formula  space group  theory  NN Au–Al separation [Å]  NN Au–Zn separation [Å]
Au$_{6}$ZnAl$_{2}$  Fmmm, #69  DFT (r2SCAN)  2.68  2.70